Calculated properties

Bi at the Σ5 (310)[001] symmetric tilt grain boundary in fcc Cu, one solute atom per 0.81 nm² / DFT (PBEsol) (remark: the same calculation in r2SCAN missed its lab check) / ΔE_seg for the most stable segregation site, bulk Cu substitutional reference (negative = attractive): -1.60 eV